First-principles data

TaW₇ [P4/mmm], +2% biaxial strain in (100), no Poisson relaxation / LDA / DOS within ~0.2 eV of EF: 0.388 states/eV per atom
BaSn [P6₃/mmc], at the lattice parameters of BaBi / vdW-DF-C09 (remark: doubtful) / DOS within ~0.2 eV of EF: 1.631 states/eV per atom
Cs4Pd2Te3Se [C2/m], Cm order with 0% unlike pairs / r2SCAN / electron effective mass: 0.73 m_e
MoReTe₄ [P6̄m2], pressure: 6 GPa / r2SCAN+rVV10 / ΔV/V: -11.40 %
Mn₄NiC₂As [P6̄m2] / r2SCAN (remark: doubtful) / mean atomic volume: 11.1 Å³/atom
In₂B₂NAs₃ [Amm2], pressure: 9 GPa / HSEsol / calculated band gap: 0.00 eV
Ga₈N₃Sb₅ [P3m1] / PET-OMAD-S (machine-learned potential) / lowest optical-branch frequency at the BZ center (negative for an imaginary mode): 19.81 cm⁻¹
AsS₂ [C2/m] / HSE06+D3 / calculated smallest valence-to-conduction band gap at the same k-point: 2.260 eV / harmonic mean of the directional hole effective masses: 0.393 m_e
L10 VPt / r2SCAN / DOS within ~0.2 eV of EF: 0.610 states/eV per atom / mean Fermi velocity ⟨vF⟩: 5.023 10⁵ m/s / polycrystalline shear modulus in the Voigt-Reuss-Hill approximation: 150.4 GPa / VRH Young's modulus: 379.1 GPa / elastic constant C11: 570.6 GPa / elastic constant C12: 72.73 GPa
C₄H₅N₃O₂ [P1], pressure: 4 GPa / EV93 (remark: doubtful) / electron effective mass: 2.77 m_e
CdZn3S4 [P-4m2] / Stillinger-Weber (force field) / mean atomic volume: 21.0 Å³/atom
VFe₈ [I4/mmm], +1.5% biaxial strain in (001), no Poisson relaxation / MACE-MPA-0 (machine-learned potential) / energy difference ΔE with respect to the unstrained lattice: 7.373 meV atom⁻¹ / average in-plane stress (σxx + σyy)/2 (tensile > 0): 6.383 GPa
Sc3Ni2Ag [P4/mmm], -1.2% biaxial strain in the (100) plane / PET-OMAD-S (machine-learned potential) / mean atomic volume: 16.4 Å³/atom
ZrNiPdSi2 [I-4m2] / HSE06 / mean atomic volume: 14.6 Å³/atom
PuIn₃ [P4/mmm], (001) biaxial strain, ε = +2.4% / PET-OMat-S (machine-learned potential) (remark: not the ground state) / mean atomic volume: 26.0 Å³/atom
C9H6FNO3Te [P-1] / rVV10 / mean atomic volume: 10.9 Å³/atom